Q: What does ωB97M-V/SMD//B3LYP-D4 with 12 explicit outer waters give for the acid dissociation [CoF(H2O)5]²⁺ ⇌ [CoF(OH)(H2O)4]⁺ + H⁺ in water (remark: this method missed its lab check; the method's mean absolute error on like measurements is 1.6 log units)?
A: The dissociation constant (pKa, 25 °C) is 3.4 and the standard Gibbs free energy change for the reaction at 25 °C is 19.3 kJ mol⁻¹.